Calculated properties

At the LDA level, B2 CoAl (space group Pm-3m) shows a mean atomic volume of 10.9 Å^3/atom.
At the PBEsol level, bcc Ru shows a density of electronic states g(E) within roughly 0.2 eV on either side of the Fermi level of 1.879 states/eV per atom and an average Fermi velocity of 3.839 10⁵ m/s.
At the MS2 level, CoCu3 (space group R-3m, #166) (remark: doubtful: it includes the strain energy of another functional's geometry) shows a formation energy of 0.02 eV per atom.
At the Stillinger-Weber (force field) level, Hg3Zn3S5Se (space group P3m1, #156) ((0001) biaxial strain, ε_∥ = +2%, ε_⊥ = 0) shows a total energy per atom referenced to zero strain of 9.849 meV atom⁻¹ and a mean in-plane stress σ_∥ (positive = tensile) of 3.384 GPa.